DFT results

* orthorhombic perovskite SrHfO3 in Pnma: r2SCAN meta-GGA cell volume per atom 14 Å³/atom
* TaC(100)/PdS2 monolayer contact: r2SCAN+rVV10 unrelaxed work of separation W_sep 1.14 J/m², out-of-plane spacing between the 2D layer and the electrode 2.64 Å, WF of the contact 3.65 eV, vacuum level shift on adding the 2D layer 0.819 eV
* I4/mcm CsN3(110) on P63/mmc MoTe2(0001), fit 2: r2SCAN+rVV10 with HSE06 band edges barrier height for holes going from CsN3 to MoTe2 0.112 eV, barrier height for electrons going from MoTe2 to CsN3 4.31 eV
* hexagonal MoSe2(0001)/tetragonal BaMoO4(001) stack: r2SCAN+rVV10 work of interfacial separation 0.306 J/m², closest atomic contact across the interface 3.12 Å, interface dipole barrier 0.0245 eV
* orthorhombic GeS(100)/hexagonal Sr3GaN3(10-11) stack: r2SCAN+rVV10 work of interfacial separation 1.02 J/m², closest atomic contact across the interface 1.80 Å, interface dipole barrier 2.65 eV
* tetragonal YB4(100) deposited on orthorhombic Pb3O4(110): r2SCAN+rVV10 with HSE06 band edges (remark: this method failed a lab check: a barrier's change between two metals on one substrate) n-type SBH -0.00840 eV, p-type SBH 1.75 eV
* La8Ge5S in I-4: r2SCAN meta-GGA (remark: the crystal is unstable) energy released on reaction with solid magnesium 1.01 eV per Mg atom
* InSe(0001) [P-6m2]/t-ZrO2(101): r2SCAN+rVV10 with HSE06 band edges barrier height for holes going from InSe to ZrO2 2.55 eV, barrier height for electrons going from ZrO2 to InSe -2.04 eV
* Pd(001) on W-ended WC(0001) (tungsten carbide structure): r2SCAN+rVV10 work of separation (WoS) 5.52 J/m², work of adhesion (capped at twice the metal surface energy) 4.20 J/m², Young–Dupré contact angle 0 °, vertical distance across the interface 2.09 Å
* ZnTe0.875S0.125/Cd0.875Mg0.125S0.6875Se0.3125 heterojunction (substrate: InP(001)): HSE06 with spin–orbit coupling barrier height for electrons going from ZnTe0.875S0.125 to Cd0.875Mg0.125S0.6875Se0.3125 -1.19 eV, barrier height for holes going from ZnTe0.875S0.125 to Cd0.875Mg0.125S0.6875Se0.3125 1.26 eV, theoretical Eg(ZnS0.125Te0.875) 1.95 eV, theoretical Eg(Cd0.875Mg0.125S0.6875Se0.3125) 2.02 eV
* Ti3MoN4 in Pm-3m: r2SCAN meta-GGA magnetic moment 0.0 μB per atom
* tetragonal CdSnP2(110)/orthorhombic BiInO3(100): r2SCAN+rVV10 with HSE06 band edges barrier height for holes going from CdSnP2 to BiInO3 1.42 eV, barrier height for electrons going from BiInO3 to CdSnP2 -1.22 eV